DFT results

Q: What does r²SCAN give for Si5C3 in No. 6 (at 6 GPa)?
A: The calculated electronic band gap is 0.00 eV.

Q: What does MACE-MPA-0 (machine-learned potential) give for Pb4S2SeTe in R3m (-3% biaxial strain in the (0001) plane)?
A: The strain-induced change in total energy is 10.20 meV atom⁻¹ and the average in-plane normal stress (+ tensile, − compressive) is -1.821 GPa.

Q: What does Tersoff (force field) give for ordered Ge0.1Si0.9 in No. 8?
A: The cell volume per atom is 20.3 Å3/atom.

Task: estimate the SevenNet-0 (machine-learned potential) result for ZrNb3O8 in P2/m (remark: without LO-TO splitting).
Answer: ω_max(Γ) 573 cm⁻¹

Task: estimate the r²SCAN result for AgAuTe4 in No. 13.
Answer: smallest first-neighbour distance of tellurium 2.686 Å and maximum first-shell Te–neighbour separation r_max 3.363 Å

Experimentally, RbI (rocksalt, Fm-3m) at ambient pressure has a band gap of 6.1 eV.
Q: What does B3LYP give for RbI in P63/mmc (at 1 GPa, started as wurtzite)?
A: The calculated electronic band gap is 5.09 eV.

Q: What does PET-MAD-S 1.6 (machine-learned potential) give for Sc2Sb2Te3 in No. 166 (remark: doubtful: it includes the strain energy of another functional's geometry)?
A: The formation enthalpy is -0.20 eV per atom.

Task: estimate the PBE+D3(BJ) result for ordered ZrSSe0.5Te0.5 in No. 156.
Answer: (ρλ)_c 320.4 10⁻¹⁶ Ω m²